DFT results

Within BLYP, BaSr (P-6m2) is found to have an average DOS within approximately ±0.2 eV of the Fermi level of 1.246 states/eV per atom, a mean Fermi speed of 2.204 10⁵ m/s, an orientationally averaged unscreened plasma frequency of 1.746 eV, an unscreened plasma energy in the basal plane of 1.761 eV, an intraband plasma energy for polarisation parallel to the c axis of 1.714 eV and a ρ × λ (directional average) of 39.73 10⁻¹⁶ Ω m².
Within r²SCAN, VNb2C2 (Immm) is found to have an average DOS within approximately ±0.2 eV of the Fermi level of 0.442 states/eV per atom.